First-principles data

Q: What does GGA-PBE give for rhombohedral VInO3 (#155)?
A: The D(E) averaged from about 0.4 eV below to about 0.4 eV above EF is 0.456 states/eV per atom, the degree of spin polarisation around EF is 97.29 %, the Hill shear modulus is 60.37 GPa, the Hill-averaged Young's modulus is 162.6 GPa, the elastic constant C11 is 278.6 GPa and the elastic constant C12 is 161.1 GPa.

Task: estimate the WC result for O substituting for S in TaPbS2 (P63/mmc) (6.25% O).
Answer: D(E) averaged from about 0.4 eV below to about 0.4 eV above EF 0.280 states/eV per atom